Q: What does DFT-r2SCAN give for 6R-CaGe₂ (R3̄m, No. 166)?
A: The mean Bader charge (Ca) is 1.38 e and the mean Bader charge (Ge) is -0.69 e.

Q: What does DFT-r2SCAN give for Ag4 Ca1 Ga1 In2 (R3̄m, No. 166)?
A: The mean Bader charge (Ca) is 1.39 e, the mean Bader charge (Ag) is -0.45 e, the mean Bader charge (In) is 0.10 e and the mean Bader charge (Ga) is 0.21 e.

Task: estimate the DFT-r2SCAN result for Ag1 Ba1 Pd1 Sn2 (P4/nmm, No. 129).
Answer: mean Bader charge (Ba) 1.27 e, mean Bader charge (Pd) -0.90 e, mean Bader charge (Ag) -0.43 e and mean Bader charge (Sn) 0.03 e

Task: estimate the DFT-r2SCAN result for Ba2 Rh3 (Fdd2, No. 43).
Answer: mean Bader charge (Ba) 1.13 e and mean Bader charge (Rh) -0.75 e

Q: What does DFT-r2SCAN give for Ir3 Se2 Te4 (C2/m, No. 12)?
A: The mean Bader charge (Ir) is -0.21 e, the mean Bader charge (Te) is 0.24 e and the mean Bader charge (Se) is -0.18 e.

Q: What does DFT-r2SCAN give for Al7 Au3 Tm1 (R3̄c, No. 167)?
A: The mean Bader charge (Tm) is 1.66 e, the mean Bader charge (Au) is -3.77 e and the mean Bader charge (Al) is 1.38 e.

Task: estimate the DFT-r2SCAN result for Ti3BiH (Pm-3m).
Answer: mean Bader charge (Ti) 0.81 e, mean Bader charge (Bi) -1.59 e and mean Bader charge (H) -0.84 e

Task: estimate the r2SCAN+rVV10 result for As1 Ca1 Se3 (P2₁/c, No. 14).
Answer: mean Bader charge (Ca) 1.54 e, mean Bader charge (As) 0.48 e and mean Bader charge (Se) -0.67 e

Task: estimate the DFT-r2SCAN result for Lu1 Ru2 Si2 (I4/mmm, No. 139).
Answer: mean Bader charge (Lu) 1.78 e, mean Bader charge (Ru) -1.20 e and mean Bader charge (Si) 0.31 e

Q: What does r2SCAN+U give for Ba1 Co1 O5 Ta1 (C2/c, No. 15)?
A: The mean Bader charge (Ba) is 1.62 e, the mean Bader charge (Co) is 1.66 e, the mean Bader charge (Ta) is 3.03 e and the mean Bader charge (O) is -1.26 e.

Q: What does r2SCAN+rVV10 give for Ag1 Se1 Sn1 Te1 (R3̄m, No. 166)?
A: The mean Bader charge (Ag) is 0.28 e, the mean Bader charge (Sn) is 0.85 e, the mean Bader charge (Te) is -0.47 e and the mean Bader charge (Se) is -0.67 e.

Task: estimate the DFT-r2SCAN result for Ce6 In5 Pd12 (P6₃/mcm, No. 193).
Answer: mean Bader charge (Ce) 1.49 e, mean Bader charge (Pd) -0.85 e and mean Bader charge (In) 0.25 e

Task: estimate the DFT-r2SCAN result for Ga4 Yb1 (C2/m, No. 12).
Answer: mean Bader charge (Yb) 1.40 e and mean Bader charge (Ga) -0.35 e

Task: estimate the r2SCAN+U+rVV10 result for Br9 Cu1 Tl3 (Cc, No. 9).
Answer: mean Bader charge (Tl) 0.96 e, mean Bader charge (Cu) 0.81 e and mean Bader charge (Br) -0.41 e

Q: What does DFT-r2SCAN give for ZrNi9In2 (R-3m)?
A: The mean Bader charge (Zr) is 1.76 e, the mean Bader charge (Ni) is -0.32 e and the mean Bader charge (In) is 0.54 e.

Task: estimate the DFT-r2SCAN result for Ga1 S5 Sr2 Ti1 (Cmc2₁, No. 36).
Answer: mean Bader charge (Sr) 1.55 e, mean Bader charge (Ga) 1.30 e, mean Bader charge (Ti) 1.70 e and mean Bader charge (S) -1.22 e

Task: estimate the r2SCAN+rVV10 result for Ba5 La1 Se6 (C2/m, No. 12).
Answer: mean Bader charge (Ba) 1.38 e, mean Bader charge (La) 1.80 e and mean Bader charge (Se) -1.45 e

Task: estimate the DFT-r2SCAN result for Nb2 Ru1 Ta2 (I4/mmm, No. 139).
Answer: mean Bader charge (Ta) 0.53 e, mean Bader charge (Nb) 0.11 e and mean Bader charge (Ru) -1.28 e

Task: estimate the DFT-r2SCAN result for Be2 N3 P1 (Cmc2₁, No. 36).
Answer: mean Bader charge (Be) 1.73 e, mean Bader charge (P) 3.58 e and mean Bader charge (N) -2.34 e

Q: What does DFT-r2SCAN give for Ba1 Cs4 O18 P6 (P31c, No. 159)?
A: The mean Bader charge (Cs) is 0.91 e, the mean Bader charge (Ba) is 1.75 e, the mean Bader charge (P) is 3.84 e and the mean Bader charge (O) is -1.58 e.

Task: estimate the DFT-r2SCAN result for Cr5P3 (I4/mcm).
Answer: mean Bader charge (Cr) 0.76 e and mean Bader charge (P) -1.27 e

Q: What does DFT-r2SCAN give for Fr1 Ga1 O8 Se2 (C2/m, No. 12)?
A: The mean Bader charge (Fr) is 0.94 e, the mean Bader charge (Ga) is 2.12 e, the mean Bader charge (Se) is 3.01 e and the mean Bader charge (O) is -1.13 e.

Q: What does r2SCAN+rVV10 give for Se3 Ti1 (P2₁/m, No. 11)?
A: The mean Bader charge (Ti) is 1.67 e and the mean Bader charge (Se) is -0.56 e.

Task: estimate the DFT-r2SCAN result for La3 Ni2 Pd2 Si4 (Immm, No. 71).
Answer: mean Bader charge (La) 1.53 e, mean Bader charge (Ni) -0.75 e, mean Bader charge (Pd) -0.76 e and mean Bader charge (Si) -0.39 e